Simulation summary

r²SCAN+rVV10 run on MnIn3Al8Sb12 [P1] finished: net magnetization = 0.17 μ_B/atom
r2SCAN meta-GGA run on MgZn2-type W2Ni3Si(11-22) (remark: on (11−22), S next to Ni and W, H to W) finished: DFT-r2SCAN reaction barrier for H2S dissociation from the adsorbed molecular precursor = 0.22 eV, r²SCAN transition state energy for dissociative chemisorption of H2S = -1.04 eV, DFT-r2SCAN energy of side-by-side H2S dissociation products = -2.41 eV